* Mn2GeO4 [Pbam]: DFT-HSE06 optical permittivity ε_opt 4.16, optical index n 2.04, Δn 0.032, reflectance in the transparent region below the gap 0.117, electronic part of the polarisability (αel) 8.85 Å³ per formula unit [measured: refractive index = 2.04 (high-pressure form, orthorhombic, mean index)]
* CaSc2O4 [Cmcm]: DFT-r2SCAN rms vibrational amplitude of calcium along a single axis at T = 298 K 0.078 angstrom, rms vibrational amplitude of scandium along a single axis at T = 298 K 0.063 angstrom, rms vibrational amplitude of oxygen along a single axis at T = 298 K 0.072 angstrom
* MgZnSe2 [Pna21], holes: r2SCAN + SOC thermopower at 600 K for a doping level of 1e+18 cm⁻³ 646 uV/K, thermopower at 600 K for a doping level of 1e+19 cm⁻³ 448 uV/K, thermopower at 600 K for a doping level of 1e+20 cm⁻³ 254 uV/K, thermopower at 600 K for a doping level of 1e+21 cm⁻³ 96 uV/K
* tungstenite (WS2) [P6_3/mmc]: r2SCAN+rVV10 and r2SCAN electron–LO-phonon coupling constant αe 0.002, Eb (electron polaron) 0.11 meV, polaron mass for electrons 0.54 m_e, Fröhlich α (holes) 0.003, hole-polaron binding energy Eb 0.13 meV, polaron-renormalised hole mass 0.66 m_e